First-principles data

With r2SCAN, we obtain for tin on the germanium site in orthorhombic Ge1 Si5 (space group Amm2) (1/12 substitution) a substitution energy of 0.5 eV.
With r2SCAN, we obtain for arsenic on the antimony site in tetragonal Sb2 Si1 Y4 (space group I-42d) (1/8 substitution) a substitution energy of -0.5 eV.
With BEEF-vdW, we obtain for niobium on the zirconium site in hexagonal Au1 Zn4 Zr1 (space group P6/mmm) (1/6 substitution) an electronic DOS in a window of about ±0.4 eV centered on the Fermi energy of 0.421 states/eV per atom.
With HSE06, we obtain for monoclinic Ge1 Mg2 O8 Sn2(100) surface (space group C2/m) (15.0 Å thick) a mean nearest-neighbour (NN) spacing of 1.924 Å, a distance between the top and bottom atomic planes of the slab of 13.56 Å and a smallest interatomic separation of 1.815 Å.